Calculated properties

Compound  Symmetry  Method  E_form [eV per atom]  lab value
SiCH2  P3m1  r2SCAN meta-GGA  -0.18  -
Mo8RuMg23O48  P1  HSE06 hybrid DFT  -2.39  -
LiMgMnIn13GaAs16  C2  r2SCAN+rVV10  -0.38  -
Al11AuTi4  I4/mmm  r2SCAN meta-GGA  -0.47  -
Pd14Y5  P-1  r2SCAN meta-GGA  -0.85  -
Ti3Sc5N8  R-3m  r2SCAN+rVV10  -2.17  -
Ti16Ge7OsO48  P222  HSE06 hybrid DFT  -2.58  -
Hf2O2SeS  P21  r2SCAN meta-GGA  -2.71  -
GaInCu2O4  P-3m1  r2SCANh  -1.39  -
BaFe2As2  I4/mmm  r2SCAN meta-GGA  -0.68  -
CaCoRuSi2  P4/nmm  r2SCAN meta-GGA  -0.62  -
GeW2O6  P42/mnm  r2SCAN meta-GGA  -1.97  -
Al3LiSiB2O10  P21  r2SCAN meta-GGA  -2.97  -
Ir2LaO6  P-31m  r2SCAN meta-GGA  -1.66  -
HfPb2O6  P2/c  r2SCAN meta-GGA  -1.89  -
CrW  Pm-3m  r2SCAN meta-GGA  0.14  -
Ta7PbO19  C2  r2SCAN meta-GGA  -2.90  -
Sc7HfV7O32C  Cm  HSE06 hybrid DFT  -2.91  -
Ag5Cu  P4/nmm  r2SCAN meta-GGA  0.03  -
ThCu5  F-43m  r2SCAN meta-GGA  -0.13  -
TaTiHf4Sc2N10  Cm  r2SCAN meta-GGA  -1.81  -
Hf2Pb  P63/mmc  r2SCAN meta-GGA  -0.05  -
Ac4BaP4S  I4/m  r2SCAN meta-GGA  -1.85  -
CsCl-type AlSc  -  r2SCAN meta-GGA  -0.47  -
InMoNb2  I4/mmm  r2SCAN meta-GGA  -0.04  -
rock-salt NbC  Fm-3m  r2SCAN+rVV10  -0.67  formation enthalpy -33 kcal/mol (NaCl type, 298 K)
RbCsP2S6  Pmmn  r2SCAN meta-GGA  -0.83  -
Mo7CrTlRb7Sb8O48  Cm  r2SCAN meta-GGA  -1.90  -
Ba2TiGe2O8  P4bm  r2SCAN meta-GGA  -2.69  -
GaNaGeSe4  I-4  r2SCAN+rVV10  -0.70  -
V2Ni2BaO8  R-3  r2SCAN+U  -2.31  -
CuP3  I-42d  r2SCAN meta-GGA  -0.10  -